Calculated properties

compound, system, functional, remark, result
SiGe cluster model SiH2(GeH3)-GeH3 at the first transition state of its HF-facilitated Si–Ge hydrolysis in water, "3 further explicit waters, etchant at 1 mol/L, direct path with no adduct; at this point: Si-O forms, Si-Ge breaks and H transfer", ωB97M-V/SMD//B3LYP-D4, -, Si-Ge Wiberg bond order (bond to the leaving group) 0.43; intrinsic atomic orbital charge on the central Si 0.70 e; intrinsic atomic orbital charge on the leaving Ge -0.23 e; Si-O Wiberg bond order (forming bond) 0.50
first TS in the Si-Ge bond-breaking reaction of HF2⁻(aq) with the SiGe model cluster Si(GeH3)3-GeH3, "3 further explicit waters, etchant at 1 mol/L, associative path; at this point: Si-F forms and 2 H transfers", ωB97M-V/SMD//B3LYP-D4, -, Si-Ge Wiberg bond order (bond to the leaving group) 0.96; intrinsic atomic orbital charge on the central Si 0.27 e; intrinsic atomic orbital charge on the leaving Ge 0.24 e; Si-F Wiberg bond order (forming bond) 0.20
"TS2 of the aqueous SiH2(GeH3)-GeH3 + H2O reaction assisted by H3PO4 (Si–Ge cleavage, cluster model of SiGe)", "3 further explicit waters, etchant at 1 mol/L, direct path with no adduct; at this point: 3 H transfers", ωB97M-V/SMD//B3LYP-D4, -, Si-Ge Wiberg bond order (bond to the leaving group) 0.06; intrinsic atomic orbital charge on the central Si 0.79 e; intrinsic atomic orbital charge on the leaving Ge -0.29 e
first intermediate in the aqueous oxidation of the Si-Ge bond of SiH2(OH)-GeH3 (a cluster model of SiGe) by H2O2, "3 further explicit waters, etchant at 1 mol/L, multistep oxidation; at this point: adduct", ωB97M-V/SMD//B3LYP-D4, -, Si-Ge Wiberg bond order (bond to the leaving group) 0.86; intrinsic atomic orbital charge on the central Si 0.98 e; intrinsic atomic orbital charge on the leaving Ge 0.11 e
the third transition state in the aqueous oxidation of the Si-Ge bond of SiH2(OH)-Ge(GeH3)3 (a cluster model of SiGe) by peracetic acid, "3 further explicit waters, etchant at 1 mol/L, multistep oxidation; at this point: Si-O forms, Ge-O forms, Si-Ge breaks and O-O breaks", ωB97M-V/SMD//B3LYP-D4, -, Si-Ge Wiberg bond order (bond to the leaving group) 0.70; intrinsic atomic orbital charge on the central Si 0.99 e; intrinsic atomic orbital charge on the leaving Ge -0.13 e; Si-O Wiberg bond order (forming bond) 0.05
second TS of hydrolytic Si–Ge bond scission by H2O in aqueous SiH2(GeH3)-GeH3 (a molecular model of SiGe), "3 further explicit waters, in pure water, associative path; at this point: Si-Ge breaks", ωB97M-V/SMD//B3LYP-D4, -, Si-Ge Wiberg bond order (bond to the leaving group) 0.37; intrinsic atomic orbital charge on the central Si 0.75 e; intrinsic atomic orbital charge on the leaving Ge -0.26 e
the second transition state in the aqueous cleavage of the Si-Ge bond of Si(GeH3)(OH)2-GeH3 (a cluster model of SiGe) by HF, "3 further explicit waters, etchant at 1 mol/L, associative path; at this point: Si-Ge breaks", ωB97M-V/SMD//B3LYP-D4, the vibrations don't confirm a saddle, Si-Ge Wiberg bond order (bond to the leaving group) 0.21; intrinsic atomic orbital charge on the central Si 1.53 e; intrinsic atomic orbital charge on the leaving Ge -0.36 e
first transition state in the aqueous oxidation of the Si-Ge bond of SiH2(OH)-GeH3 (a cluster model of SiGe) by peracetic acid, "3 further explicit waters, etchant at 1 mol/L, multistep oxidation; at this point: Si-O forms and 2 H transfers", ωB97M-V/SMD//B3LYP-D4, -, Si-Ge Wiberg bond order (bond to the leaving group) 0.92; intrinsic atomic orbital charge on the central Si 0.90 e; intrinsic atomic orbital charge on the leaving Ge 0.12 e; Si-O Wiberg bond order (forming bond) 0.37